DFT results

Rb2CuBr3Cl (Immm) was studied in r²SCAN+U+rVV10, where its saturation magnetization equals 0.054 T and its spin polarization of the density of states at the Fermi level equals -57 %.